Formula & System & Method & Remark & Standard ΔG at 25 °C [kJ/mol] \\
\hline
aqueous conversion of [Ga(C2H3N3)(OH)(H2O)4]²⁺ (octahedral, singlet, ligand bound by 1 ring N, protonated at ring N) to [Ga(C2H3N3)(OH)(H2O)3]²⁺ (trigonal bipyramidal, singlet, ligand bound by 1 ring N, protonated at ring N) & balanced by liquid water; ligand, in any protonation state: 1,2,3-triazole & ωB97M-V/SMD//B3LYP-D4 with no outer waters & not checked against measurements & 17.1 \\